First-principles data

* SnSe2, sheet, on the lattice of ZrSe2: PBE0@PBE conduction band minimum below the vacuum level 4.62 eV
* Bi2GeSe2Te2, free-standing 2D crystal: DFT-PBE (remark: doubtful) conduction band minimum below the vacuum level 5.09 eV
* Hf2ZrS2Se4, sheet, +1% biaxial strain in its plane: DFT-PBEsol conduction band minimum below the vacuum level 5.19 eV
* WMoS2Se2, sheet, +1.5% biaxial strain in its plane: HSE06@PBE conduction band minimum below the vacuum level 3.82 eV
* ClNZr, free-standing 2D crystal: PBE0@PBE conduction band minimum below the vacuum level 3.92 eV
* GeSb2SeTe3, sheet: DFT-PBEsol (remark: doubtful) conduction band minimum below the vacuum level 4.78 eV
* Hf3TiS8, sheet, +2% biaxial strain in its plane: DFT-PBEsol conduction band minimum below the vacuum level 5.59 eV
* BiCl4Na, free-standing 2D crystal: DFT-HSE06 conduction band minimum below the vacuum level 4.39 eV
* OPb, free-standing 2D crystal, uniaxially strained by +2% along a shortest lattice vector, transverse dimensions unchanged: rev-vdW-DF2 conduction band minimum below the vacuum level 2.15 eV
* CdPbO2, sheet, -1% biaxial strain in its plane: DFT-PBEsol (remark: doubtful) conduction band minimum below the vacuum level 2.54 eV
* Bi2SSeTe, free-standing 2D crystal: DFT-PBEsol (remark: doubtful) conduction band minimum below the vacuum level 4.70 eV
* MoS3SeW, free-standing 2D crystal, +1.6% in-plane uniaxial strain perpendicular to the shortest lattice vector, other dimensions fixed: DFT (LDA) (remark: doubtful) conduction band minimum below the vacuum level 4.61 eV